At the HISS level, full-Heusler VRu2Si (external pressure of 7.5 GPa) (remark: not the ground state) shows a net magnetic moment of 0.25 μB/atom.